Computed values

- AgFrF5 (space group #71): r2SCAN meta-GGA electron density-of-states effective mass 2.3 m0, effective density of states in the conduction band at 300 K 8.8e+19 per cm³, separation between the lowest conduction band and the next one of the same spin 1.17 eV, hole effective mass 0.13 m0, density-of-states mass md* for holes 2.3 m0, hole effective density of states (Nv) at 300 K 8.6e+19 per cm³